crystal, symmetry, theory, result
Al₃Ga₂ScN₆, "P3m1, #156", PBE, crystal density 4.147 g/cm³; mean nearest-neighbour (NN) spacing 1.936 Å; lattice parameter a 3.217 Å; c-axis lattice parameter 15.61 Å; mean distance between the scandium site and the 4 closest atoms 2.052 Å
NbZrPb₂O₆, "R3m, #160", PBEsol, crystal density 8.340 g/cm³; mean nearest-neighbour (NN) spacing 2.131 Å; lattice parameter a 5.776 Å; c-axis lattice parameter 14.36 Å; shortest Pb nearest-neighbor distance 2.589 Å